When purple plague (AuAl$_2$) (space group Fm$\bar{3}$m) (uniaxially strained by -1.6% along [001]) is calculated with PBE, the density of states within about 0.2 eV of the Fermi level is 0.306 states/eV per atom, the mean Fermi velocity is 10.77 10⁵ m/s, the energy relative to the unstrained cell is 0.935 meV/atom and the uniaxial stress, positive in tension is -1.085 GPa.
We ran PBE on a two-dimensional structure of Sn$_4$Se$_3$S$_3$Te$_2$ (remark: doubtful) and found that its work function is 5.38 eV.
When RuNi$_2$Ge (space group Fm$\bar{3}$m) is calculated with PBE, the lattice constant a is 5.848 Å, the density is 9.666 g/cm³ and the mean distance to the nearest neighbour is 2.532 Å.
We ran vdW-DF-cx on Hf2ZrGeSi2N8 (space group C2) (-1% uniaxial strain along [010]) (remark: doubtful: the differences between the cells may be largely numerical noise or rounding) and found that its mean electron effective mass is 0.63 electron masses.
We ran PBE on In$_2$SbAs (space group P$\bar{4}$m2) and found that its volume is 33.0 Å³ per atom.
When RuCoNiSi6 (space group Imm2) is calculated with PBE, the volume is 13.7 Å³ per atom.
When MgHg$_2$PAs (space group P3m1) is calculated with PET-MAD-S 1.6 (machine-learned potential), the volume is 22.0 Å³ per atom.
When HfTiN$_2$ (space group P4/mmm) ((001) biaxial strain, ε$_∥$ = +2%, ε$_⊥$ = 0) is calculated with PBEsol (remark: without LO-TO splitting), the highest zone-center phonon frequency is 567 cm⁻¹.
When HfWO5 (space group Cc) is calculated with PBE (remark: doubtful), the hole mass (harmonic mean over directions) is 3.649 m_e.
We ran RPBE on CeCu3GaAl (space group P2/m) (+2.4% biaxial strain in the (010) plane) (remark: doubtful) and found that its density of states within about 0.2 eV of the Fermi level is 1.008 states/eV per atom.
When Ti2MnOs (space group Fm-3m) (at 3 GPa) is calculated with PBE, the density of states within about 0.2 eV of the Fermi level is 0.648 states/eV per atom, the mean Fermi velocity is 4.352 10⁵ m/s, the spin polarisation near the Fermi level is -29.32 % and the largest spin moment on one atom is 0.686 μB.
We ran PBEsol on SiGe$_5$N$_8$ (space group Cc) (-1.6% isotropic strain within the (001) plane) and found that its calculated band gap is 2.98 eV.